compound, case, method, remark, ⁷³Ge isotropic HF parameter a [MHz], uniaxial part (A∥ − A_iso)/2 of the Ge-73 hyperfine tensor [MHz]
diamond-cubic Ge, "Ga_{Ge}–N_{Ge} pair, at the measured lattice, charge -1, spin 1/2, about C3v symmetry, nucleus: Ge with 4 Ge at 2.44 to 2.50 Å, 2.5 Å from the atom with the most spin, mean of 6 alike", DD-PBE0 on HSE06 geometries, "the cell is far too small for this state; sensitive to the k-mesh; rough, as it's sensitive to the k-mesh; the isotropic part lacks core polarization", -12.8, -0.57